Simulation summary

* KCu₄Se₃ in P4/mmm, #123, +2.4% uniaxial strain along [100], other dimensions held: r²SCAN mean nearest-neighbour distance 2.569 Å, distance from copper to the closest atom in its first coordination shell 2.419 Å, maximum first-shell Cu–neighbour separation r_max 2.840 Å
* WSeTe, sheet: PBE mean nearest-neighbour distance 2.611 Å, thickness d from the bottommost to the topmost atom 3.673 Å, a 3.441 Å, lattice constant b 5.945 Å, ⟨dNN⟩ (W site, 6-fold coordination) 2.647 Å
* CsKMnF₆ in F-43m, #216, on the lattice of CsRbMnF6: PBEsol mean nearest-neighbour distance 2.102 Å, ⟨dNN⟩ (K site, 12-fold coordination) 3.093 Å
* alpha-trisilicon tetranitride in P31c, #159, -1.5% biaxial strain in the (10-10) plane, other dimensions held: PBEsol mean nearest-neighbour distance 1.715 Å, distance from silicon to the closest atom in its first coordination shell 1.706 Å, maximum first-shell Si–neighbour separation r_max 1.737 Å